Cu (copper) (Fm-3m), substitutional Ag-P pair (both on Cu sites), 108-site supercell, pair separation 3.61 Å, lattice-site separation 3.57 Å, 4 common host neighbors | RPBE on rescaled r2SCAN geometries (remark: the same calculation in r2SCAN missed its lab check on indium's pairs in Cu and Ag) | pair binding energy (positive when binding is favorable) 0.000 eV